| compound | space group | functional | p-type doping limit above the valence-band top [eV] | n-type doping limit below the conduction-band bottom [eV] |
|---|---|---|---|---|
| monoclinic Cu2GeS3 | - | the study of doping limits (r2SCAN+rVV10, against HSE06's band edges) | -0.54 | 0.42 |
| Li2BaGeTe4 | I-42m | the study of doping limits (r2SCAN+rVV10, against HSE06's band edges) | -0.05 | -0.25 |